First-principles data

Formula	Space group	System	Method	Result
monoclinic CsI2	C2/m	-	PBE0	frequency of the lowest Γ-point optical mode (negative values denote imaginary frequencies) 11.64 cm-1
scheelite-type LuO4V	-	+1% equibiaxial strain in (110), other strain components zero	PBEsol	frequency of the lowest Γ-point optical mode (negative values denote imaginary frequencies) 105.4 cm-1; average high-frequency dielectric constant 5.270; long-wavelength refractive index n∞ averaged over polarisation directions 2.296
rhombohedral ordered AlP0.5As0.5	R-3m	-	r2SCAN	frequency of the lowest Γ-point optical mode (negative values denote imaginary frequencies) 84.51 cm-1
cubic Laves phase Co2Ti	-	[001], [110] shear strain component = +1.8%	MEAM (force field)	frequency of the lowest Γ-point optical mode (negative values denote imaginary frequencies) 92.28 cm-1
rhombohedral Bi2Te3	R-3m	-	rev-vdW-DF2	frequency of the lowest Γ-point optical mode (negative values denote imaginary frequencies) 40.77 cm-1
rhombohedral ordered GeS0.2Se0.6Te0.2	R3m	-	PET-OMAD-S (machine-learned potential)	frequency of the lowest Γ-point optical mode (negative values denote imaginary frequencies) 41.76 cm-1; mean phonon thermal conductivity κph at a temperature of 300 K 1.453 W m-1 K-1; basal-plane (⊥ c) lattice thermal conductivity at T = 300 K 1.622 W m-1 K-1; c-axis phonon thermal conductivity κph at T = 300 K 1.113 W m-1 K-1; isotropic average of the lattice thermal conductivity tensor at 300 K in the absence of isotopic disorder 1.461 W m-1 K-1
K2HSCl	P21/m	on the lattice of K2HSBr	PBEsol	frequency of the lowest Γ-point optical mode (negative values denote imaginary frequencies) 53.75 cm-1; average high-frequency dielectric constant 2.564; long-wavelength refractive index n∞ averaged over polarisation directions 1.601
orthorhombic SeTi3	Cmcm	-	MACE-MPA-0 (machine-learned potential)	frequency of the lowest Γ-point optical mode (negative values denote imaginary frequencies) 92.65 cm-1
MnZrF6	Fm-3m	on the lattice of MnTiF6	AM05	frequency of the lowest Γ-point optical mode (negative values denote imaginary frequencies) -123.6 cm-1
tetragonal CuV2Zn	P4mm	-	PET-MAD-S 1.6 (machine-learned potential)	frequency of the lowest Γ-point optical mode (negative values denote imaginary frequencies) 162.2 cm-1
tetragonal CoFe3Mn2	P4/mmm	-	MACE-MPA-0 (machine-learned potential)	frequency of the lowest Γ-point optical mode (negative values denote imaginary frequencies) 94.06 cm-1
LaRhAs	P63/mmc	-	PBEsol	frequency of the lowest Γ-point optical mode (negative values denote imaginary frequencies) 57.26 cm-1
In5Ga2Sb7	R3m	-	PBEsol	frequency of the lowest Γ-point optical mode (negative values denote imaginary frequencies) 20.53 cm-1; mean phonon thermal conductivity κph at a temperature of 300 K 8.136 W m-1 K-1; basal-plane (⊥ c) lattice thermal conductivity at T = 300 K 8.573 W m-1 K-1; c-axis phonon thermal conductivity κph at T = 300 K 7.262 W m-1 K-1; isotropic average of the lattice thermal conductivity tensor at 300 K in the absence of isotopic disorder 8.188 W m-1 K-1
hexagonal Cu3Pt2Sr	P6/mmm	cell parameters taken from SrPt2Au3	HSE06	frequency of the lowest Γ-point optical mode (negative values denote imaginary frequencies) 33.95 cm-1
triclinic As2S5SeSn3	P1	-	SOGGA	frequency of the lowest Γ-point optical mode (negative values denote imaginary frequencies) 33.78 cm-1
Sr2NiSi3	Pmm2	-	PBEsol	frequency of the lowest Γ-point optical mode (negative values denote imaginary frequencies) 99.28 cm-1; λep 0.272; electron MFP at 300 K 7.946 nm
tetragonal B4Ga3P7	I-4m2	at a pressure of 6 GPa	PBEsol	frequency of the lowest Γ-point optical mode (negative values denote imaginary frequencies) 78.95 cm-1
Ag2ZnSiS2Se2	C2	-	HSE06	frequency of the lowest Γ-point optical mode (negative values denote imaginary frequencies) 47.61 cm-1
rhombohedral In4N4SZn	R3m	under biaxial strain of +1% in the (0001) plane	PET-OMAD-S (machine-learned potential)	frequency of the lowest Γ-point optical mode (negative values denote imaginary frequencies) 41.10 cm-1
rhombohedral Cl3Cr	R-3c	-	MACE-MPA-0 (machine-learned potential)	frequency of the lowest Γ-point optical mode (negative values denote imaginary frequencies) 118.7 cm-1
tetragonal AsCMgSc2	P4/mmm	cell parameters taken from MgSc2CSb	SevenNet-0 (machine-learned potential)	frequency of the lowest Γ-point optical mode (negative values denote imaginary frequencies) -80.94 cm-1
hexagonal SZr2	P63/mmc	+1.5% axial strain along [0001] at fixed cross-section	r2SCAN	frequency of the lowest Γ-point optical mode (negative values denote imaginary frequencies) 83.55 cm-1
monoclinic Ag2AuF6Na3	C2/m	under biaxial strain of -0.8% in the (001) plane	PBEsol	frequency of the lowest Γ-point optical mode (negative values denote imaginary frequencies) 35.48 cm-1; average high-frequency dielectric constant 3.555; long-wavelength refractive index n∞ averaged over polarisation directions 1.885
Ni2AuIn3	Cmmm	-	PBEsol	frequency of the lowest Γ-point optical mode (negative values denote imaginary frequencies) 61.26 cm-1; λep 0.268; electron MFP at 300 K 11.26 nm